Calculated properties

LiFe$_6$Ge$_4$ [R$\bar{3}$m, rhombohedral]
functional: r²SCAN
calculated density: 7.27 g/cm3
energy relative to competing phases: -1 meV atom⁻¹
E$_{coh}$: 4.21 eV per atom
DOS(E$_F$): 0.34 per eV per atom
lab value: LiFe6Ge4 (monoclinic, C2/m): density 7.1 g/cm³ (directly measured, not X-ray density)